Computed values

crystal & symmetry & case & functional & remark & result \\
\hline
bare Mo(110) & - & one impact of a neutral 35 eV Ar atom, incident along the normal, on a line that passes 0.87 Å from Mo at the top and 0.84 Å from Mo 2.1 Å below the top, slab at 0 K, depths below the host's highest atom, negative above it & r²SCAN molecular dynamics & one trajectory, not a mean & increase in potential energy at t = 1 fs -0.03 eV; increase in potential energy at t = 6 fs -0.01 eV; increase in potential energy at t = 11 fs 0.18 eV; increase in potential energy at t = 16 fs 1.19 eV; increase in potential energy at t = 21.3 fs 8.02 eV; increase in potential energy at t = 26.4 fs 19.23 eV \\
perovskite CaTiO3 with 1 Al for Ti and 1 F for O in 8 formula units & - & lowest arrangement found, stress-free, space group P1, pseudocubic axes a ≤ b ≤ c & DFT (LDA) & not checked against measurements; includes local shifts around the defects & average polar displacement of Ti along a 0.005 Å; b component of the average Ti polar displacement 0.000 Å; polar displacement parallel to c averaged over titanium sites 0.036 Å \\
the reaction cyclo[CCCCHCHCH]* → CCHCHCHCC* on Si-terminated tetragonal WSi2(112) & - & - & RPBE//rev-vdW-DF2 & not checked against measurements & reaction energy at infinite separation of the adsorbed species 1.15 eV \\
InGaZnO$_4$ (amorphous) & - & O atom (bonded to 1 In and 2 Zn; 3.19 Å from the defect) at an O vacancy (charge +2; the missing O was bonded to 2 In and 2 Zn; nearest metals Zn at 2.2 Å, In at 2.4 Å, In at 2.4 Å, Ga at 3.0 Å and Zn at 3.5 Å) & DFT (r2SCAN) & not checked against measurements; a learned potential made the glass; includes a lasting rearrangement of the glass; without the cell's charged background, about 0.2 eV higher per unit of positive charge; with the core hole its sign may differ & initial-state ΔBE(O 1s) vs. the O mean in the defect-free film -0.32 eV; O 1s binding energy shift in the initial-state approximation, relative to the same atom without the defect 0.38 eV \\
clean Rh(111) & - & Si atom (in SiH; bonded to H, and to 3 Rh of the surface; one of 2 alike) of reacted Si2H6 (split into H2Si2 (on Rh) and 4 × H (on Rh)), coverage 1.01 per nm² & r²SCAN ΔSCF on r²SCAN+rVV10 geometries & not checked against measurements; other products may be lower & binding-energy shift ΔE$_B$ of the Si 2p3/2 level from that of Si bound to 3 H and one Si in gaseous Si$_2$H$_6$ after addition of the adsorbate-free surface's work function φ -2.21 eV; initial-state contribution to the Si 2p3/2 core-level shift relative to Si bonded to 3 H and Si in gas-phase Si$_2$H$_6$ (work function of the adsorbate-free surface added) 1.25 eV; ΔBE_final-state(Si 2p3/2) relative to Si bonded to 3 H and Si in Si$_2$H$_6$(g) after adding Φ of the adsorbate-free surface -3.46 eV \\
cubic Ir (iridium) & Fm-3m, #225 & under a constant hydrostatic tension of 2 GPa, in tension along [111], other stresses relaxed, stress and strain counted from the hydrostatic state & DFT-PBEsol & past the first instability in r2SCAN & Cauchy stress at 7.5% tensile strain 37.3 GPa; Cauchy stress at 10% tensile strain 44.4 GPa; Cauchy stress at 12.5% tensile strain 48.4 GPa; Cauchy stress at 15% tensile strain 50.0 GPa; Cauchy stress at 17.5% tensile strain 50.4 GPa; Cauchy stress at 20% tensile strain 49.9 GPa \\
a parallel bilayer of PtS2 on GaS in AbbA BcA stacking & - & sites lettered from the bottom, anions in capitals, strained to a common lattice & DFT (LDA) & not checked against measurements & interlayer separation measured between the facing planes of atoms 2.816 Å; change in electrostatic potential from the bottom vacuum to the top vacuum -285.1 mV; interlayer shear frequency ω$_S$ in the rigid-layer model 21.0 cm-1; wavenumber of the rigid-layer breathing mode 30.3 cm-1 \\
corundum (alumina) & - & missing Al atom, net spin 3 μB at charge 0 and 2 μB at charge -1 & DFT (r2SCAN) & the spin is unsure; from an extrapolated curve; such barriers missed their lab check, and real ones can be far lower & classical h⁺ capture barrier (CCD curve crossing, q$_{initial}$ = -1) 0.02 eV \\
oxidative addition reaction Co(CH$_2$CHCH$_2$)(CO)$_2$ + Si$_2$H$_6$ → Co(CH$_2$CHCH$_2$)(SiH$_3$)$_2$(CO)$_2$ in the gas phase & - & - & PBE0-D3(BJ)//ωB97X-D3(BJ) & the same calculation in ωB97M-V missed its lab check on activation energies & 298 K activation enthalpy for the singlet channel measured from the separated-reactant asymptote 25.9 kJ mol⁻¹ \\
substitutional N on the O site in amorphous Ga-Zn-O (Ga:Zn = 2:1) & - & at an O site originally bonded to Ga at 1.84 Å, Ga at 1.88 Å, Zn at 1.96 Å & HISS & a learned potential made the glass; not checked against measurements, and a related check on crystals missed; one site in one model & (+/−) defect level below the bottom of the conduction band 2.01 eV; (+/−) defect level above the top of the valence band 1.78 eV \\
reaction Ru(EtCp)(dmpd)(g) + 4 H2(g) → Ru(s) + 7 C2H4(g) & - & dmpd: 2,4-dimethylpentadienyl & ωB97M(2) with measured sublimation enthalpies & the same calculation in ωB97M-V missed its lab check & ΔH$_r$ at 298 K 3.00 eV \\
bare (100) face of Si with tilted dimers in p(2×2) periodicity & - & one impact of a neutral 50 eV Ar atom, incident along the normal, on a line that passes 1.79 Å from Si at the top and 0.84 Å from Si 1.4 Å below the top, slab at 0 K, at the moment of the greatest force on the projectile & r²SCAN molecular dynamics & one trajectory, not a mean & force acting on the projectile 40.7 eV/Å; nearest-neighbour projectile–Si separation d$_{NN}$ 1.51 Å; projectile depth d below the host's uppermost atom (d < 0 above it) 0.54 Å; projectile KE 28.01 eV \\
gaseous La(EtCp)3 & - & - & PBE0-D3(BJ) & - & permanent electric dipole moment 0.47 D; ε$_{HOMO}$ -5.75 eV; calculated HOMO–LUMO gap 4.86 eV; E$_{ZPE}$ 1101.3 kJ mol⁻¹; standard molar entropy at 298 K 668 J/(mol K); harmonic IR peak position of the most intense band 779 cm-1 \\
clean Si(001)-2x1 & - & reaction Al (second layer) + Si (top layer) → Al (top layer) + Si (second layer) (direct exchange between the top two layers; the two bonded atoms swap places directly, with no adatom or vacancy to help), 2.36 nm² cell & rev-vdW-DF2//r²SCAN+rVV10 & not checked against measurements & activation energy barrier (E$_a$) 1.27 eV; reverse reaction barrier measured from an intermediate 1.64 eV \\
clean W(110) & - & Cl atom (bonded to 3 W of the surface) of reacted SiMe3Cl (split into C3H9Si (on W) and Cl (on W)), coverage 0.88 per nm² & r²SCAN ΔSCF on r²SCAN+rVV10 geometries & its lab check passed, but had no case like this; other products may be lower & BE(Cl 2p3/2) relative to the Fermi edge with single-line experimental calibration 199.62 eV \\
amorphous In-Ga-O with In:Ga = 2:1 & - & In atom (neighbours O at 2.08, 2.12, 2.13, 2.27, 2.34 and 2.38 Å; H at 2.12 Å; nearest metal Ga at 3.07 Å; 2.12 Å from the defect) at interstitial H (charge 0; as H on metal; nearest metals In at 2.1 Å, Ga at 2.7 Å, In at 2.8 Å, In at 3.2 Å and Ga at 3.2 Å) & DFT (r2SCAN) & a learned potential made the glass; the structure isn't a minimum in HSE06; this method's Ga and In couplings were 30 to 70% too small in two measured radicals; the isotropic part lacks core polarization; this form is never the stable one in HSE06 & Fermi contact term for ¹¹⁵In -202 MHz; principal value of A(¹¹⁵In) with the smallest magnitude -181 MHz; principal value of A(¹¹⁵In) with the second-largest magnitude -210 MHz; A$_{max}$(¹¹⁵In) (hyperfine principal value of largest magnitude) -215 MHz \\